{"formula": "Sn-containing Si(001) at +1.3% strain in equilibrium with a reservoir of Cl at Δμ = −0.03 eV", "xc": "DFT-r2SCAN", "surface free energy [J m-2]": 0.406, "absolute chemical potential offset from the nearest phase boundary [eV]": 0.98, "energy of segregation [eV]": -0.0762}